Computed values

formula & symmetry & case & experiment & theory & remark & result \\
\hline
Hg4 S1 Se1 Te2 & Aem2, no. 39 & biaxial ε$_∥$ = -1.5%, (001) plane & - & Stillinger-Weber (force field) & - & volume 29.6 Å³/atom \\
NiCrO3 & R3 & - & - & PBE+U & - & largest spin moment on one atom 2.751 μB \\
TaSiC2 & Pm & - & - & PBE & - & density of states within about 0.4 eV of the Fermi level 0.270 states/eV per atom \\
cubic CaVO3 & Pm-3m & at 12 GPa & CaVO3 (cubic perovskite, Pm-3m) at ambient pressure: a = 3.76 Å; CaVO3 (perovskite type, Pnma) at ambient pressure: density = 4.291 g/cm³ (X-ray cell volume) & PBE & - & lattice constant a 3.733 Å; density 4.438 g/cm³; mean distance to the nearest neighbour 2.021 Å \\
cobalt germanide Co$_3$Ge$_2$ & P$\bar{6}$m2, no. 187 & -1.5% uniaxial strain parallel to [0001] & - & PBEsol & - & lattice constant a 3.896 Å; lattice constant c 4.731 Å; density 8.601 g/cm³; mean distance to the nearest neighbour 2.291 Å; shortest distance from Co to its first shell of neighbours 2.249 Å; longest distance from Co to its first shell of neighbours 2.557 Å \\
Ba1 Ca1 Nb1 O6 Zr1 & F$\bar{4}$3m, no. 216 & lattice parameters set to BaSrZrNbO$_6$ values & - & PBEsol & - & density of states within about 0.2 eV of the Fermi level 0.208 states/eV per atom \\
Be-Dy-Gd compound Be$_2$DyGd & Pbcm, no. 57 & - & - & PBE+U & - & formation energy 0.15 eV/atom \\
As1 Mg2 Rb1 Se1 & I$\bar{4}$m2, no. 119 & - & - & PET-OMAD-S+D3(BJ) (machine-learned potential) & without LO-TO splitting & highest zone-center phonon 328 cm-1 \\
Ga4PAs2Sb & Pmm2 & - & - & PBEsol & doubtful: the gap is so narrow that the bands may be inverted & hole mass (harmonic mean over directions) 0.057 m_e \\
SiGe & P-6m2 & - & Si0.5Ge0.5 (alloy, amorphous): optical gap = 1.43 eV (film, hydrogenated a-Si,Ge:H, about 50 at.% Ge, magnetron sputtered, Tauc plot) & r2SCAN & - & calculated band gap 0.34 eV \\
thortveitite-type indium disilicate & - & biaxial ε$_∥$ = +1%, (001) plane & - & PET-MAD-S 1.6 (machine-learned potential) & - & energy relative to the unstrained cell 1.631 meV/atom; mean in-plane stress, positive in tension 2.153 GPa \\
CuGaAsCl & Cc & - & - & PBEsol & - & calculated smallest direct gap 0.406 eV \\
tin indium telluride SnIn$_2$Te$_4$ & I$\bar{4}$m2, no. 119 & - & - & PBEsol & - & calculated band gap 0.00 eV \\
I1 Mn1 Ni1 P1 & P3m1, no. 156 & - & - & PBE & - & formation energy -0.10 eV/atom \\
F1 Lu1 S1 & R$\bar{3}$m, no. 166 & - & - & WC & - & calculated band gap 2.05 eV \\
InGaAlSb3 & Cm & - & - & SevenNet-0 (machine-learned potential) & - & lowest optical phonon at the zone centre (negative if imaginary) 48.83 cm⁻¹ \\
manganese gallium nitride (Mn$_3$GaN) & Pm$\bar{3}$m, no. 221 & - & - & revPBE & - & magnetic moment 0.67 μB/atom \\
PdNiAg2 & Pmmm & -0.8% biaxial strain in the (010) plane & - & EAM (force field) & - & energy relative to the unstrained cell 0.722 meV/atom; mean in-plane stress, positive in tension -0.978 GPa \\
MoSTe & F-43m & - & - & PBEsol & doubtful: the average over energy may be far from the value at the Fermi level itself, and can even change the other way & density of states within about 0.4 eV of the Fermi level 0.693 states/eV per atom \\
Ge1 Na2 O5 V1 & P4/nmm, no. 129 & - & - & PBE+U & - & calculated gap between filled and empty bands at the mesh's k-points, which can be wider than the band gap (0 if under 0.1 eV) 2.17 eV \\
Ta-Mo-Cu-Al compound TaMo$_2$Cu$_2$Al$_6$ & Cm, no. 8 & biaxial ε$_∥$ = +1.6%, (001) plane & - & revTPSS & - & volume 14.9 Å³/atom \\
chair graphane (CH) & - & - & - & rev-vdW-DF2 & - & elastic constant C33 28.21 GPa; elastic constant C44 4.59 GPa; Poisson's ratio (Hill average) 0.177 \\
FeInO3 & R32 & - & - & PBE & not the ground state & magnetic moment 1.00 μB/atom \\
beryllium sulfate (BeSO$_4$) & I$\bar{4}$, no. 82 & uniaxial ε_[110] = -3%, ε$_⊥$ = 0 & - & PBEsol & - & static dielectric constant 4.4 \\
titanium vanadium molybdenum nitride TiVMoN$_3$ & P3m1, no. 156 & - & - & SevenNet-0 (machine-learned potential) & - & bulk modulus 349 GPa \\
copper zinc lead sulfide Cu$_2$ZnPbS$_4$ & Pmn2$_1$, no. 31 & - & - & PBEsol & - & density 5.426 g/cm³; mean distance to the nearest neighbour 2.316 Å; lattice constant a 7.693 Å; lattice constant b 6.633 Å; lattice constant c 6.333 Å; mean distance from the Pb site to its 4 nearest neighbours 2.601 Å \\
silver boride AgB & P6$_3$/mmc, no. 194 & - & - & r2SCAN & - & density 7.635 g/cm³; mean distance to the nearest neighbour 2.044 Å; lattice constant a 4.341 Å; lattice constant c 3.163 Å; mean distance from the Ag site to its 3 nearest neighbours 2.506 Å \\
copper zinc zirconium sulfide Cu$_2$ZnZrS$_4$ & I$\bar{4}$2m, no. 121 & -1.5% uniaxial strain parallel to [001] & - & PBEsol & - & volume 19.3 Å³/atom \\
CaF2-type nickel disilicide & - & +3.6% uniaxial strain parallel to [001] & - & GFN1-xTB (tight binding) & without LO-TO splitting & highest zone-center phonon 210 cm-1 \\
Ga6 N8 Si1 Zn1 & Pm, no. 6 & P = 12 GPa & - & PBEsol & - & longest distance from N to its first shell of neighbours 2.044 Å; change in volume -5.406 % \\
KAg2BN2 & I4/mmm & - & - & LDA & doubtful & density of states within about 0.2 eV of the Fermi level 0.066 states/eV per atom \\
Al4 S1 Se1 Te2 & P3m1, no. 156 & (0001) biaxial strain, ε$_∥$ = +1.6%, ε$_⊥$ = 0 & - & PBE+D3(BJ) & without LO-TO splitting & highest zone-center phonon 448 cm-1 \\